## Al₃AsGa₃N₃P₂ (Pm), (1+1) SL
r2SCAN results
mean nearest-neighbor distance d_NN(Al): 1.921 Å
mean nearest-neighbor distance d_NN(Ga): 2.014 Å